Computed values

Calculations on tetrakis(dimethylamido)hafnium adsorbed on a full inhibitor layer of butyltrihydroxysilane (bound by Si(nBu)(OH)3 + NH2* → SiC4H11O3* + NH3; 3.4 per nm²), less one molecule per cell, on amorphous Si3N4 film surface with NH2 and NH site densities of 4.3 and 4.3 nm⁻², respectively (1.16 nm² slab cell, gas phase at 10 Pa) with transition-state theory on r²SCAN+rVV10 (remark: not checked against measurements; one patch of a glass that a learned potential made; the reference layer relaxed to a lower form; the slab has a lower form; with estimated vibrations) yield a log10 θ_eq of the intact molecule at 250 °C, neglecting reactions of -3.9. With r²SCAN-D4/SMD//B3LYP-D4, we obtain for the aqueous cleavage of the Si-H bond of SiH(SiH3)2-H (a cluster model of silicon) by HF with HCl (1 M pre-complexed etchant, +3 explicit H2O, direct reaction, no adduct formed) (remark: this method missed its lab check) a ΔG‡(25 °C, largest rise from reactants or any earlier minimum) of 86.2 kJ mol⁻¹ and a common logarithm of the transition-state theory (TST) rate per bond per second with 1 molar pre-associated etchant at 25 °C of -2.3. Calculations on an O atom (bonded to 2 In and 1 Zn at 1.87 to 2.13 Å) in amorphous InZnO_x (In/Zn = 1/1) (non-defective cell, melt-quench realization 4) with LAK on r²SCAN geometries (remark: such values missed their lab check; a learned potential made the glass) yield an electric quadrupole coupling constant C_Q of the O-17 nucleus of 2.88 MHz. Calculations on cluster of 6 Co atoms on Rh(111) (lowest-energy 2D structure, lying flat) with DFT-PBEsol yield a smallest Co-Co separation within the cluster of 2.37 Å, a minimum distance to surface Rh atoms of 2.38 Å, a Σq_Bader over the cluster atoms of 1.03 e, a cluster net spin magnetic moment from Hirshfeld analysis of 11.7 μB and an E_adh (vs. isolated cluster at its as-adsorbed geometry, positive if bound) of 14.72 eV. Calculations on (cyclopentadienyl)tris(dimethylamido)hafnium adsorbed on a full inhibitor layer of aniline (bound by aniline → C6H6N* + ½ H2; 1.9 per nm²) on clean ruthenium (0001) surface (1.57 nm² surface unit cell) with r²SCAN+rVV10 (remark: not checked against measurements) yield a ΔE_ads for the molecularly adsorbed state (negative = stable) of -1.16 eV. Calculations on an In atom (bonded to 5 O; 2.62 Å from the defect) at interstitial H (charge -1; as a hydroxyl; nearest metals Ga at 2.5 Å, Zn at 2.5 Å, In at 2.6 Å, In at 2.6 Å and Zn at 3.3 Å) in InGaZnO4 (amorphous, quench rate = 3 K/ps) with LAK on r²SCAN geometries (remark: such values missed their lab check, which had only other elements; a learned potential made the glass; it may ionize in a larger cell; metals trap two of the electrons, and in HSE06 such forms are almost never as stable as charge +1) yield a quadrupole coupling constant C_Q of ¹¹⁵In of -243 MHz. With HSE06 ΔSCF on r²SCAN+rVV10 geometries, we obtain for an N atom (bonded to 2 C, and to Si of the surface) of intact adsorbed pyridine on adsorbate-free (100) surface of Si0.5Ge0.5 with p(2×2)-ordered tilted dimers (at a coverage of 0.82/nm²) (remark: one random arrangement of the alloy; less sure, as electrons probably drifted into a level that the hole pulls down) a N 1s core-electron binding energy (CEBE) from the adsorbate-free substrate's vacuum level on a scale anchored to one measured line of 405.48 eV. With B3LYP-D4/C-PCM, we obtain for the second intermediate in the aqueous cleavage of the Ge-N bond of Ge(OH)3-NH2 (a cluster model of the oxidised surface of a nitride of Ge) by HF2⁻ (3 further explicit waters, etchant at 1 mol/L, associative path; at this point: adduct) a r(Ge–N_leaving) of 2.054 Å. With rev-vdW-DF2, we obtain for the elementary step CH3Br* → CH3* + Br* on the Al-terminated (110) surface of γ-TiAl (remark: this method missed its lab check) a forward activation barrier from the adsorbed reactant of 0.68 eV and an E_TS relative to the gas-phase reactant of 0.31 eV. Calculations on the dissociation of SiH2N(C(CH3)(NCH(CH3)2))(CH(CH3)2)* into iPr-amd* and SiH2* on the Cu(111) surface (iPr-amd: N,N'-diisopropylacetamidinate) with harmonic transition-state theory on r²SCAN+rVV10//rev-vdW-DF2 (remark: the same calculation in rev-vdW-DF2 missed its lab check on barriers) yield a log10 of the forward rate constant in s⁻¹ at 200 °C of 5.9, a log10 of the forward rate constant in s⁻¹ at 300 °C of 6.9, a log10 of the forward rate constant in s⁻¹ at 400 °C of 7.7 and a log10 of the reverse reaction rate per site in s⁻¹ at unit coverages and 300 °C of 9.4. With PBE0-D3(BJ), we obtain for gaseous Ta(CH2Ph)Cl4 a permanent electric dipole moment of 2.98 D, a HOMO energy level of -7.18 eV, a calculated energy difference between the LUMO and the HOMO of 4.03 eV, an E_ZPE of 326.2 kJ mol⁻¹, a molar entropy under standard conditions of pressure, 298 K of 498 J/(mol K) and a harmonic ν̃ of the most intense IR band of 353 cm⁻¹. Calculations on tricarbonyl(1,3-cyclohexadiene)ruthenium adsorbed on Si(100)-(2×1), with one Cl on each dimer atom (adsorbed as the whole molecule, 0.85 per square nanometre) with rev-vdW-DF2//r²SCAN+rVV10 (remark: not checked against measurements) yield an E_slab+ads − E_slab − E_ads,free of -0.41 eV. Calculations on a neutral Ge atom interacting with a neutral Rb atom in vacuum (for the lowest-energy unrestricted determinant found) with scalar-relativistic r²SCAN yield a twice the total spin projection (2S_z) at 1.3 Å of 1, a twice the total spin projection (2S_z) at 1.4 Å of 1, a twice the total spin projection (2S_z) at 1.5 Å of 1, a twice the total spin projection (2S_z) at 1.6 Å of 1, a twice the total spin projection (2S_z) at 1.8 Å of 1 and a twice the total spin projection (2S_z) at 2 Å of 1. With PBE0-D3(BJ)/SMD//B3LYP-D4, we obtain for water-induced Ga–P bond scission in aqueous Ga(OH)2(H2O)-PH2 (a molecular model of GaP) (model with 6 extra explicit waters, bond hydrolysis in pure water) (remark: this method missed its lab check; includes the metal's uptake of water; the metal may hold too few waters) a free energy of the pre-reaction complex with respect to the isolated reactants at 25 °C of -21.3 kJ mol⁻¹, a Gibbs energy of the first transition state relative to the separated reactants (2 H transfers, 25 °C) of 33.7 kJ/mol, a ΔG(intermediate) vs. separated reactants (bond intact, no new ligand on the metal except H2O, 25 °C) of 15.0 kJ mol⁻¹ and a Gibbs free energy of the product complex relative to the separated reactants at 25 °C of -18.2 kJ mol⁻¹. Calculations on the clean TiN(100) surface after uptake of 5.6 Br atoms/nm² (surface unit cell of 0.71 nm²) with r²SCAN+rVV10 yield an average Bader charge, before surface modification, on surface Ti atoms that receive 1 added Br of 1.84 e, a post-modification mean Bader charge of surface Ti bound to 1 added Br of 1.97 e, an average initial length of the Ti–N back bonds left unbroken by the modification, for surface Ti atoms that bond to 1 added Br of 2.092 Å and an avg. Ti-N back bond length, modified surface, intact bonds, surface Ti with 1 added Br of 2.149 Å. Calculations on the decomposition CH2CCHCH* → CH2CCHC* + H* over Si-terminated PtSi(011), indexed with b < a < c with harmonic transition-state theory on optB88-vdW//rev-vdW-DF2 (remark: the same calculation in rev-vdW-DF2 missed its lab check on barriers) yield a log10 of the forward rate constant in s⁻¹ at 200 °C of -11.0, a log10 of the forward rate constant in s⁻¹ at 300 °C of -6.8, a log10 of the forward rate constant in s⁻¹ at 400 °C of -3.8 and a log10 of the reverse reaction rate per site in s⁻¹ at unit coverages and 300 °C of 2.8.